DFT results

At the r2SCAN+rVV10 level, Cs6Po2O (space group P-3m1) shows an electron mass (in the ab plane) of 0.35 m_e and an electron mass (along c) of 0.30 m_e.
At the r²SCAN level, the barium strontium indium oxide BaSr$_{2}$In$_{6}$O$_{12}$ (space group P$\bar{6}$, No. 174) shows an electron mass (in the ab plane) of 0.29 m_e and an electron mass (along c) of 0.25 m_e.
According to r2SCAN+rVV10, the lithium palladium sulfide LiPd$_{2}$S$_{3}$ (space group R$\bar{3}$m, No. 166) has an electron mass (in the ab plane) of 0.36 m_e and an electron mass (along c) of 0.31 m_e.
According to r²SCAN, güggenite (Cu$_{2}$MgO$_{3}$) has an electron mass (along a) of 2.3 m_e, an electron mass (along b) of 5.0 m_e and an electron mass (along c) of 12 m_e.
At the r2SCAN+rVV10 level, the cesium calcium europium antimonide Cs$_{2}$CaEuSb$_{2}$ (space group P$\bar{4}$m2, No. 115) shows an electron mass (in the ab plane) of 0.51 m_e and an electron mass (along c) of 0.61 m_e.
At the r2SCAN+rVV10 level, Ba$_{2}$PoO (space group P4/nmm, No. 129) shows an electron mass (in the ab plane) of 0.28 m_e and an electron mass (along c) of 0.98 m_e.
At the r²SCAN level, the barium silver fluoride Ba$_{2}$Ag$_{2}$F$_{7}$ (space group C2/m, No. 12) shows an electron mass (at 17° from [10−1]) of 19 m_e and an electron mass (along b) of 23 m_e.
According to r2SCAN+rVV10, Na$_{2}$LiAsSe$_{4}$ (space group I$\bar{4}$, No. 82) has an electron mass (in the ab plane) of 0.79 m_e and an electron mass (along c) of 0.61 m_e.